DFT-PBEsol predicts that AlCu3S4 (I-42m, no. 121) (uniaxial strain ∥ [001]: +1.5%) has a density of states within about 0.2 eV of the Fermi level of 0.658 states/eV per atom, an energy relative to the unstrained cell of 0.535 meV/atom and a uniaxial stress, positive in tension of 0.750 GPa.
DFT-PBEsol predicts that TbRu2B2 (I4/mmm) has a density of states within about 0.2 eV of the Fermi level of 1.658 states/eV per atom, a spin polarisation near the Fermi level of -65.21 % and a largest spin moment on one atom of 5.954 μB.
DFT-HSE06 gives W2RuC2N (Amm2, no. 38) a density of states within about 0.2 eV of the Fermi level of 0.216 states/eV per atom.
DFT-PBEsol gives Sc6Sn2N (P-3m1) a density of states within about 0.2 eV of the Fermi level of 1.238 states/eV per atom, a shear modulus (Hill average) of 54.55 GPa, a Young's modulus (Hill average) of 134.7 GPa, an elastic constant C11 of 162.6 GPa, an elastic constant C12 of 48.75 GPa and an elastic constant C13 of 45.06 GPa.
vdW-DF3-opt1 gives K2AuBr2Cl2 (Cmmm) a density of states within about 0.2 eV of the Fermi level of 0.413 states/eV per atom.
HISS predicts that SnHf2Sb3 (P-4m2, no. 115) (under biaxial strain of +0.75% in the (100) plane) has a density of states within about 0.2 eV of the Fermi level of 0.318 states/eV per atom, an energy relative to the unstrained cell of 1.469 meV/atom and a mean in-plane stress, positive in tension of 1.248 GPa.
WC predicts that OsSc2In3 (P4/mmm, no. 123) has a density of states within about 0.2 eV of the Fermi level of 0.517 states/eV per atom.
vdW-DF-C09 predicts that WHf2N3 (Immm, no. 71) has a density of states within about 0.2 eV of the Fermi level of 0.335 states/eV per atom.
optB88-vdW gives ZrNb2Te6 (P-31m) a density of states within about 0.2 eV of the Fermi level of 0.675 states/eV per atom.
HSE03 gives AlIn2Se2S2 (C2/m) a density of states within about 0.2 eV of the Fermi level of 0.212 states/eV per atom.
WC gives Ti2TaWC4 (P2/m) a density of states within about 0.2 eV of the Fermi level of 0.342 states/eV per atom.
DFT-HSE06 gives AgAu3Ti2 (P4mm, no. 99) (in the Sc2Au3Ag lattice) a density of states within about 0.2 eV of the Fermi level of 0.362 states/eV per atom, a spin polarisation near the Fermi level of 16.54 % and a largest spin moment on one atom of 0.908 μB.
TPSS predicts that CrB-type calcium monosilicide (Cmcm, no. 63) (uniaxial strain ∥ [100]: -2%) has a density of states within about 0.2 eV of the Fermi level of 0.468 states/eV per atom, a mean Fermi velocity of 3.932 10⁵ m/s, an energy relative to the unstrained cell of 2.717 meV/atom and a uniaxial stress, positive in tension of -1.703 GPa.
DFT-PBEsol predicts that Ag2Au2Ca (I4/mmm, no. 139) has a density of states within about 0.2 eV of the Fermi level of 0.356 states/eV per atom, a Drude plasma energy (mean over directions) of 5.648 eV, a Drude plasma energy (in the basal plane) of 4.549 eV, a Drude plasma energy (along c) of 7.370 eV, a resistivity times mean free path, ρλ (mean over directions) of 14.25 10⁻¹⁶ Ω m² and a resistivity times mean free path, ρλ (in the basal plane) of 23.04 10⁻¹⁶ Ω m².
DFT-HSE06 gives Al3Pd2IrY3 (P-62m, no. 189) a density of states within about 0.2 eV of the Fermi level of 0.504 states/eV per atom.
DFT-r2SCAN gives Cu3AgNi (Imm2, no. 44) (under biaxial strain of -3% in the (001) plane) a density of states within about 0.2 eV of the Fermi level of 0.440 states/eV per atom.
DFT-r2SCAN gives ordered InP0.5Sb0.5 (R3m, no. 160) a density of states within about 0.2 eV of the Fermi level of 0.032 states/eV per atom.
AM05 predicts that PbPtS2Se (C2/m, no. 12) has a density of states within about 0.2 eV of the Fermi level of 0.093 states/eV per atom.
DFT (LDA) gives AgPdLaCa (F-43m, no. 216) a density of states within about 0.2 eV of the Fermi level of 0.625 states/eV per atom and a mean Fermi velocity of 5.324 10⁵ m/s.
OFR2 gives ordered Au2Sn0.5Si0.5Bi2 (Pm, no. 6) (under biaxial strain of +0.75% in the (001) plane) a density of states within about 0.2 eV of the Fermi level of 0.473 states/eV per atom.
DFT (LDA) gives α-SnO (P4/nmm) (-3% uniaxial strain along [110], other dimensions held) a density of states within about 0.2 eV of the Fermi level of 0.062 states/eV per atom.
DFT-HSE06 gives Co2AlSi (P4/mmm) a density of states within about 0.2 eV of the Fermi level of 0.193 states/eV per atom, a spin polarisation near the Fermi level of 27.20 %, a shear modulus (Hill average) of 118.6 GPa, a Young's modulus (Hill average) of 298.9 GPa, an elastic constant C11 of 378.7 GPa and an elastic constant C12 of 104.4 GPa.
WC gives Ni2SrAs2 (I4/mmm, no. 139) (under biaxial strain of +1.5% in the (100) plane) a density of states within about 0.2 eV of the Fermi level of 0.581 states/eV per atom.
DFT (LDA) predicts that PdTeSe4 (C2/m, no. 12) has a density of states within about 0.2 eV of the Fermi level of 0.315 states/eV per atom.
DFT-r2SCAN predicts that GaIrV (P-62m, no. 189) has a density of states within about 0.2 eV of the Fermi level of 0.480 states/eV per atom.
DFT (LDA) predicts that Pd6TaMg (P4/mmm, no. 123) has a density of states within about 0.2 eV of the Fermi level of 0.462 states/eV per atom.
DFT-HSE06 gives Ir2CdGe2 (I4/mmm, no. 139) a density of states within about 0.2 eV of the Fermi level of 0.240 states/eV per atom, an elastic constant C11 of 207.6 GPa, an elastic constant C12 of 153.7 GPa, an elastic constant C13 of 111.4 GPa, an elastic constant C33 of 244.7 GPa and an elastic constant C44 of -1.08 GPa.
DFT-HSE06 gives Si3C (P3m1, no. 156) a density of states within about 0.2 eV of the Fermi level of 0.138 states/eV per atom.
HISS predicts that Zn4Si (Im-3m, no. 229) has a density of states within about 0.2 eV of the Fermi level of 0.273 states/eV per atom.
SCAN predicts that ordered CdTe0.25Se0.75 (Pm-3m, no. 221) has a density of states within about 0.2 eV of the Fermi level of 0.232 states/eV per atom.
revTPSS predicts that OsCeSi3 (I4mm, no. 107) has a density of states within about 0.2 eV of the Fermi level of 0.823 states/eV per atom.
DFT-PBEsol gives Ni3NbSi4 (R3, no. 146) a density of states within about 0.2 eV of the Fermi level of 0.504 states/eV per atom, a shear modulus (Hill average) of 60.69 GPa, a Young's modulus (Hill average) of 163.2 GPa, an elastic constant C11 of 251.0 GPa, an elastic constant C12 of 130.7 GPa and an elastic constant C13 of 133.3 GPa.